First-principles data

r2SCAN on r2SCAN+rVV10 geometries gives a free-standing (010) film of 6 cation layers cut from antipolar orthorhombic (Pbca) HfO2 (indexed on a 10.0 × 5.2 × 5.0 Å cell, with 5 H2O taken up on each face per 50 Å² cell) (remark: the same calculation in r2SCAN+rVV10 missed its lab check; the bare film is only metastable) an energy change from the bare film (per H2O taken up, negative if favorable) of -1.413 eV. r2SCAN on r2SCAN+rVV10 geometries predicts that an unsupported (100) nanosheet comprising 8 cationic layers of t-Hf0.5Zr0.5O2 (P42/nmc) (indices in the a, b, c = 3.6, 3.6, 5.2 Å setting, Hf/Zr alternating plane by plane, after adsorption of 4 H2O per side per 37 Å² cell) (remark: the same calculation in r2SCAN+rVV10 missed its lab check; the bare film is only metastable; it may have no barrier to the lower form; only metastable) has an energy change from the bare film (per H2O taken up, negative if favorable) of -1.256 eV. r2SCAN+rVV10 predicts that an unsupported (110) nanosheet comprising 6 cationic layers of t-ZrO2 (P42/nmc) (Miller indices referred to a 3.6 × 3.6 × 5.2 Å cell, 4 H2O adsorbed per 26 Å² surface cell on each side) (remark: this method missed its lab check; the bare film is only metastable) has an energy change from the bare film (per H2O taken up, negative if favorable) of -1.355 eV.